DFT results

crystal  symmetry  case  functional  remark  substitution energy E_sub [eV]
1T-IrTe2  -  I dopant on a Te site (ITe), 1 out of 18  rev-vdW-DF2  doubtful: it includes the strain energy of another functional's geometry  -0.02
trigonal Al1 Ga1 N2  No. 156  Ge dopant on a N site (GeN) (site 6 of 6), 1 out of 24  PET-OMat-S (machine-learned potential)  -  6.20
L10 PdHg  -  Ga dopant on a Hg site (GaHg), 1 out of 16  r2SCAN  doubtful  -0.51
trigonal Si3 Sn1  No. 164  B dopant on a Si site (BSi) (next to 4 Si), 1 out of 24  WC  doubtful: it includes the strain energy of another functional's geometry  0.77
NbWSSe3  P3m1  V substituting for W, 1 in 4  PET-OMAD-S (machine-learned potential)  doubtful: it includes the strain energy of another functional's geometry  -0.44
monoclinic Hg2 Te3 Zn1  No. 5  Al dopant on a Hg site (AlHg), 1 out of 8  PBE  -  0.02
orthorhombic Ge1 Si5 W3  No. 44  As dopant on a Si site (AsSi) (next to 5 Si and 5 W), 1 out of 15  MACE-MPA-0 (machine-learned potential)  -  1.36
tetragonal O4 Si1 Zn2  No. 122  Sb dopant on a Si site (SbSi), 1 out of 4  MACE-MPA-0+D3(BJ) (machine-learned potential)  -  5.62
CaZn2Sb2  P-3m1  Ag substituting for Ca, 1 in 6  r2SCAN  doubtful: it includes the strain energy of another functional's geometry  3.27
Ga1 Se1  -  Pb dopant on a Ga site (PbGa) in a sheet, at an equibiaxial in-plane strain of +2%, 1 of every 18 replaced  PBE  doubtful: it includes the strain energy of another functional's geometry  1.67
orthorhombic Ge1 O8 Sn3  No. 71  Bi dopant on a Sn site (BiSn) (site 2 of 2), 1 out of 6  revPBE+D3(BJ)  doubtful: it includes the strain energy of another functional's geometry  2.76
tetragonal Ag1 Al5 Ta2  No. 123  Cu dopant on an Ag site (CuAg), 1 out of 4  revPBE  doubtful: it includes the strain energy of another functional's geometry  -0.93
rhombohedral Al4 As1 P2 Sb1  No. 160  Se dopant on a Sb site (SeSb), 1 out of 4  r2SCAN  -  -0.65
cubic Au1 Ir1 Ti6  No. 200  Cd dopant on an Au site (CdAu), 1 out of 4  PET-OMAD-S (machine-learned potential)  -  1.63
rhombohedral Au1 Ge2 Pt1 Zn2  No. 160  Ga dopant on a Ge site (GaGe) (next to 1 Au, 3 Pt and 6 Zn), 1 out of 8  PET-OMat-S (machine-learned potential)  -  -0.29
wolframite-type ScTaO4  No. 13  Ca dopant on a Sc site (CaSc), 1 out of 4  r2SCAN  -  4.32
rock salt TiC  No. 225  Mo dopant on a Ti site (MoTi), 1 out of 16  PBEsol  -  1.13
trigonal Mo1 Se1 Te3 W1  No. 156  Br dopant on a Se site (BrSe), 1 out of 4  PET-MAD-S 1.6 (machine-learned potential)  doubtful: it includes the strain energy of another functional's geometry  0.74
trigonal Ga3 Pt2  No. 164  Cu dopant on a Pt site (CuPt), 1 out of 12  PBEsol  doubtful  1.28
InGa3Se3S  P3m1  Ge substituting for Ga (next to 1 In and 3 Se), 1 in 12  PBE+D3(BJ)  -  1.47
trigonal C3 Ge1 Si3 Sn1  No. 156  P dopant on a Si site (PSi) (next to 1 C), 1 out of 12  PET-OMAD-S (machine-learned potential)  -  0.00
trigonal Mg1 O2 Zn1  No. 156  Cu dopant on a Zn site (CuZn) (site 2 of 2), 1 out of 8  MACE-MPA-0+D3(BJ) (machine-learned potential)  -  2.26
sulvanite-type Cu3NbSe4  -  As dopant on a Se site (AsSe), 1 out of 16  PET-OMat-S (machine-learned potential)  -  1.35
triclinic Sb4 Se3 Te3  No. 2  Sn dopant on a Sb site (SnSb) (site 2 of 2), 1 out of 12  PET-OMAD-S (machine-learned potential)  doubtful: it includes the strain energy of another functional's geometry  -0.35